First-principles data

Calculations on SrRuO$_{3}$ (space group Imma) ((010) plane strained biaxially by +2%, remaining dimensions unchanged) with PBEsol yield a net magnetization of 0.4 μB/atom. In experiments on unstrained SrRuO3 (orthorhombic), the saturation moment per atom is 0.28 μB (low temperature).
With HSE06, we obtain for NbMnFeGa (space group P$\bar{4}$3m) a net magnetization of 1.3 μB/atom.
Calculations on Co2VGeSi2 (space group P4/mmm) with r2SCAN yield a net magnetization of 0.1 μB/atom.
Calculations on Pd$_{5}$Ni$_{4}$ (space group Immm) (+2% axial strain in the [100] direction) with EV93 yield a net magnetization of 0.5 μB/atom.
Calculations on BaIrGeO$_{6}$ (space group P312) with PBEsol yield a net magnetization of 0.2 μB/atom.
With PBEsol, we obtain for VCrMnGe (space group F$\bar{4}$3m) (remark: doubtful) a net magnetization of 0.5 μB/atom.
With r2SCAN, we obtain for Fe3CoPtNi7 (space group Pmmm) (+0.5% biaxial strain in the (001) plane) a net magnetization of 1.4 μB/atom.
Calculations on CuHgF$_{5}$ (space group C2/m) with HSE06 yield a net magnetization of 0.3 μB/atom.
With optPBE-vdW, we obtain for VTe2 (space group R3m) (at 1 GPa) a net magnetization of 0.3 μB/atom.
Calculations on LaNiO2 (space group P4/mmm) (at 10 GPa) with OFR2 yield a net magnetization of 0.2 μB/atom.
With rMS-RPBEl, we obtain for Ca$_{2}$Co$_{2}$Cu (space group Immm) a net magnetization of 0.4 μB/atom.
With HSEsol, we obtain for VAu$_{3}$ (space group I4/mmm) (remark: not the ground state) a net magnetization of 0.7 μB/atom.
With r2SCAN, we obtain for BaMn$_{2}$F$_{6}$ (space group P$\bar{3}$1m) (moments aligned in the same direction) a net magnetization of 1.1 μB/atom.
With PBEsol, we obtain for Co3FePdNi3 (space group P4mm) a net magnetization of 1.3 μB/atom.
Calculations on CoCu$_{6}$ (space group R$\bar{3}$) with PBEsol yield a net magnetization of 0.2 μB/atom.
Calculations on YFe$_{2}$CoC (space group P4/mmm) with r²SCAN+rVV10 yield a net magnetization of 1.2 μB/atom.
Calculations on WIr$_{3}$Co$_{2}$ (space group C2/m) (-2.25% axial strain in the [001] direction) with r2SCAN yield a net magnetization of 0.6 μB/atom.
Calculations on Pt$_{7}$Ni$_{5}$ (space group Pmm2) ((010)-plane biaxial strain: +1%) with HSE12 yield a net magnetization of 0.6 μB/atom.
With EV93, we obtain for Mg$_{2}$ZrCrN$_{4}$ (space group P2/m) a net magnetization of 0.2 μB/atom.
Calculations on CdCoF5 (space group Immm) with HSE06 (remark: doubtful: two programs disagree under PBEsol) yield a net magnetization of 0.6 μB/atom.
With BEEF-vdW, we obtain for Mn$_{2}$FeAs (space group F$\bar{4}$3m) ((110) plane strained biaxially by +3%, remaining dimensions unchanged) (remark: doubtful) a net magnetization of 0.8 μB/atom.
With PBEsol, we obtain for Hf3Zr2CrN6 (space group P2/m) (remark: doubtful) a net magnetization of 0.0 μB/atom.
With r²SCAN+rVV10, we obtain for Rb$_{2}$MnBr$_{4}$ (space group I4/mmm) (remark: not the ground state) a net magnetization of 0.7 μB/atom.
With LDA, we obtain for Mn6S3SeTe2 (space group Cm) a net magnetization of 2.4 μB/atom.
With WC, we obtain for Cu$_{3}$CoPtNi (space group P4mm) a net magnetization of 0.4 μB/atom.
With HSE06, we obtain for Y2MnNi4As3 (space group P-4m2) a net magnetization of 0.5 μB/atom.
With HSE06, we obtain for MnFe$_{5}$GeGa (space group Amm2) (+1% axial strain in the [010] direction) a net magnetization of 2.3 μB/atom.
With vdW-DF-C09, we obtain for PbMoF$_{6}$ (space group R$\bar{3}$) a net magnetization of 0.2 μB/atom.
Calculations on MnOs$_{3}$Al$_{2}$ (space group Cmmm) (under an applied pressure of 8 GPa) with r2SCAN yield a net magnetization of 0.4 μB/atom.
With mTASK, we obtain for SrRuTeO$_{6}$ (space group P312) ((0001)-plane biaxial strain: -1.5%) a net magnetization of 0.2 μB/atom.
Calculations on Mn$_{2}$Fe$_{5}$Pd (space group P4mm) with HSE06 yield a net magnetization of 2.7 μB/atom.
Calculations on GdNiSi (space group I41md) with r2SCAN yield a net magnetization of 2.4 μB/atom.